DFT results

Crystal & Symmetry & Method & Result \\
\hline
GaCr$_{5}$Se$_{8}$ & F-43m, #216 & DFT-r2SCAN & phonon band center 175 1/cm; Debye temperature from the first moment of the phonon density of states 336 K; widest phononic band gap 6 1/cm; energy of zero-point lattice vibrations 32.5 meV per atom; specific heat c$_{v}$ at 298 K 0.340 kJ/(kg K) \\
CeSe2S & P21/m & r2SCAN+rVV10 & one-dimensional r.m.s. amplitude of vibration of cerium atoms at 298 K 0.097 Å; one-dimensional r.m.s. amplitude of vibration of selenium atoms at 298 K 0.131 Å; one-dimensional r.m.s. amplitude of vibration of sulfur atoms at 298 K 0.101 Å \\